Simulation summary

- monoclinic HfO2, niobium incorporated on the hafnium sublattice complexed with tin incorporated on the hafnium sublattice (Nb_Hf–Sn_Hf), charge -2, spin 1/2, about C1 symmetry, nucleus: Hf with 7 O at 2.06 to 2.26 Å, 3.42 Å from the atom with the most spin: PBEsol on HSE06 geometries (remark: hardly checked against measurements for such a metal; the isotropic part lacks core polarization) isotropic ¹⁷⁷Hf hyperfine coupling a 10.7 MHz, axial ¹⁷⁷Hf hyperfine coupling b (A∥ = a + 2b) 0.30 MHz